DFT results

hexagonal MoZn3 in P63/mmc, No. 194 was studied in DFT-r2SCAN, where its Bader volume averaged over Mo sites equals 16.4 Å3 and its Bader volume averaged over Zn sites equals 13.2 Å3.
tetragonal Al6AuGaLa2 in P4mm, No. 99 was studied in DFT-r2SCAN, where its imaginary part of the interband dielectric function at 0.5 eV equals 95, its imaginary part of the interband dielectric function at 0.75 eV equals 57, its imaginary part of the interband dielectric function at 1 eV equals 51, its imaginary part of the interband dielectric function at 1.25 eV equals 39, its imaginary part of the interband dielectric function at 1.5 eV equals 32 and its imaginary part of the interband dielectric function at 2 eV equals 26.
orthorhombic Cu2MgZn3 in Cmcm, No. 63 was studied in DFT-r2SCAN, where its nearest-neighbour bond length d(Cu–Zn) equals 2.47 Å and its nearest-neighbour bond length d(Mg–Cu) equals 2.72 Å.
Within DFT-r2SCAN, Cu5AgZn2 in Amm2 is found to have an imaginary part of the interband dielectric function at 0.5 eV of 16, an imaginary part of the interband dielectric function at 0.75 eV of 8.8, an imaginary part of the interband dielectric function at 1 eV of 16, an imaginary part of the interband dielectric function at 1.25 eV of 33, an imaginary part of the interband dielectric function at 1.5 eV of 14 and an imaginary part of the interband dielectric function at 2 eV of 6.1.
Within DFT-r2SCAN, rhombohedral Pt3Sc4 in R-3, No. 148 is found to have a ρ × λ (worst axis) of 25.9 ×10⁻¹⁶ Ω m².
Sc2MgNb in P4/mmm was studied in DFT-r2SCAN, where its Sc 3d orbital occupancy per atom equals 1.9, its mean energy of the filled scandium 3d states measured from the Fermi level equals -1.18 eV, its Nb 4d orbital occupancy per atom equals 4.4 and its mean energy of the filled niobium 4d states measured from the Fermi level equals -1.46 eV.
Sc2Ni4ZnGa3 in P-4m2 was studied in DFT-r2SCAN, where its imaginary part of the interband dielectric function at 0.5 eV equals 85, its imaginary part of the interband dielectric function at 0.75 eV equals 72, its imaginary part of the interband dielectric function at 1 eV equals 44, its imaginary part of the interband dielectric function at 1.25 eV equals 25, its imaginary part of the interband dielectric function at 1.5 eV equals 18 and its imaginary part of the interband dielectric function at 2 eV equals 14.
monoclinic Ag3Au2Pd2 in C2/m, No. 12 was studied in DFT-r2SCAN, where its shear modulus equals 37.9 GPa, its elastic modulus (E) equals 104 GPa, its lateral contraction ratio ν equals 0.37, its density ρ equals 13.3 g/cc, its K equals 139 GPa and its universal anisotropy index A^U equals 1.1.
tetragonal Ge3Ir4La2Pd in P-4m2, No. 115 was studied in DFT-r2SCAN, where its imaginary part of the interband dielectric function at 3 eV equals 13 and its imaginary part of the interband dielectric function at 5 eV equals 8.0.
Within DFT-r2SCAN, monoclinic Au4Bi3Pd2 in C2/m, No. 12 is found to have a principal component of the electric field gradient at the palladium site of -1.81 ×10²¹ V/m², a ηQ(Pd) of 0.15, an unsigned quadrupole coupling constant (QCC) of Pd of 28.9 MHz and a position of the highest-frequency peak in the palladium NQR spectrum of 8.64 MHz.
triclinic CoO8RbS2 in P-1, No. 2 was studied in r2SCAN+U, where its Bader volume averaged over Rb sites equals 26.3 Å3, its Bader volume averaged over Co sites equals 7.5 Å3, its Bader volume averaged over S sites equals 3.5 Å3 and its Bader volume averaged over O sites equals 15.3 Å3.
NaUSiO5 in C2/c was studied in r2SCAN+U shifted to the HSE06 gap, where its n (λ = 589 nm, E at 13° to a) equals 1.80, its refractive index for 589 nm light polarised parallel to the b-axis equals 1.82 and its 589 nm refractive index for polarization 12° off the c-axis equals 1.90.